According to r²SCAN, TaNb3V4Al4 (Pmm2) (+1% biaxial strain in the (001) plane, other dimensions held) (remark: without LO-TO splitting) has a maximum zone-center phonon frequency (no LO-TO splitting) of 504 1/cm.
According to r²SCAN, Ga5NAs4 (I-4) (remark: without LO-TO splitting) has a maximum zone-center phonon frequency (no LO-TO splitting) of 522 1/cm.
At the r²SCAN level, TiSiO₄ (No. 88) (remark: without LO-TO splitting) shows a maximum zone-center phonon frequency (no LO-TO splitting) of 911 1/cm.
According to GGA-PBEsol, ZnN (F-43m) (on the lattice of CoN) (remark: without LO-TO splitting) has a maximum zone-center phonon frequency (no LO-TO splitting) of 633 1/cm.
According to r²SCAN, In₂GaAlSb₃As (No. 1) (+1% isotropic strain within the (001) plane) (remark: without LO-TO splitting) has a maximum zone-center phonon frequency (no LO-TO splitting) of 322 1/cm.
At the r²SCAN level, MgHg₄Se₄Te (No. 119) (+1.2% isotropic strain within the (001) plane) (remark: without LO-TO splitting) shows a maximum zone-center phonon frequency (no LO-TO splitting) of 271 1/cm.
According to GGA-PBEsol, BeZnTe₂ (No. 31) (under uniaxial strain of +2.4% in the [001] direction, other dimensions fixed) (remark: without LO-TO splitting) has a maximum zone-center phonon frequency (no LO-TO splitting) of 475 1/cm.
According to r2SCAN+rVV10, SnSe (Fmm2) (at 3 GPa) (remark: without LO-TO splitting) has a maximum zone-center phonon frequency (no LO-TO splitting) of 165 1/cm.